- KNaTiGeO5 (P1): HSE06 hybrid DFT calculated min. direct gap 5.47 eV, calculated E_gap with SO coupling 5.43 eV
- rhombohedral LaAuO₂ (lanthanum gold oxide) (R-3m, No. 166): HSE06 hybrid DFT calculated min. direct gap 3.82 eV
- monoclinic Li₄Ca₃Si₂N₆ (C2/m, No. 12): HSE06 hybrid DFT calculated min. direct gap 4.02 eV
- monoclinic Mg₃HgAl₄Se₁₀ (magnesium mercury aluminum selenide) (C2, No. 5): HSE06 hybrid DFT calculated min. direct gap 2.87 eV, calculated E_gap with SO coupling 2.79 eV
- rocksalt NaF (Fm-3m, No. 225): HSE06 hybrid DFT calculated min. direct gap 8.63 eV [observed: band gap = 11.6 eV (NaCl structure)]
- trigonal SnV₂I₆ (tin vanadium iodide) (P-31m, No. 162): HSE06 hybrid DFT calculated min. direct gap 2.75 eV
- SrPH (P21/m): HSEsol calculated min. direct gap 1.42 eV, density 3.28 g/cm³, formation energy with respect to competing phases -65 meV per atom
- rhombohedral NiHfW₃O₁₂ (nickel hafnium tungsten oxide) (R-3, No. 148): r2SCANh calculated min. direct gap 4.63 eV, density 5.22 g/cm³, formation energy with respect to competing phases 43 meV per atom
- trigonal NaAgGeF₆ (P-31c, No. 163): HSE06 hybrid DFT calculated min. direct gap 4.80 eV, calculated E_gap with SO coupling 4.70 eV, density 3.96 g/cm³, formation energy with respect to competing phases 14 meV per atom
- Sr2Nd2O5 (Cmcm): r2SCAN meta-GGA (remark: 4f levels left out) calculated min. direct gap 3.48 eV
- rhombohedral Zn₂Ni(BF₄)₂F₆ (R-3, No. 148): HSE06 hybrid DFT calculated min. direct gap 3.25 eV
- rhombohedral Al₂S₃ (aluminum sulfide) (R3m, No. 160): HSE06+D3 calculated min. direct gap 3.27 eV, density 2.67 g/cm³, formation energy with respect to competing phases 39 meV per atom [observed: Al2S3 (P61): band gap = 4.1 eV; Al2S3 (γ, ordered-vacancy wurtzite type, trigonal): density = 2.36 g/cm³]
- rhombohedral LuAuS₂ (lutetium gold sulfide) (R-3m, No. 166): HSE06 hybrid DFT calculated min. direct gap 3.67 eV, density 7.06 g/cm³, formation energy with respect to competing phases 17 meV per atom
- monoclinic Li₂HfO₃ (lithium hafnium oxide) (C2/c, No. 15): HSE06 hybrid DFT calculated min. direct gap 6.10 eV, calculated E_gap with SO coupling 5.99 eV
- orthorhombic Al₂Si₆C₇O (Pmc2₁, No. 26): HSE06 hybrid DFT calculated min. direct gap 3.49 eV
- monoclinic Tl₂WO₆ (thallium tungsten oxide) (C2/c, No. 15): HSE06 hybrid DFT calculated min. direct gap 1.92 eV, density 9.66 g/cm³, formation energy with respect to competing phases 50 meV per atom